compound; system; functional; remark; calculated VBM–CBM gap (counting any defect levels) [eV]
cubic rocksalt (B1) Al0.67Sc0.33N with zinc and titanium substituting 4.17% and 4.17% of the cations, respectively; stress-free, one quasi-random Al28Sc16Ti2Zn2N48 cell; DFT-LDA; the same calculation in HSE06 missed its lab check; 0.89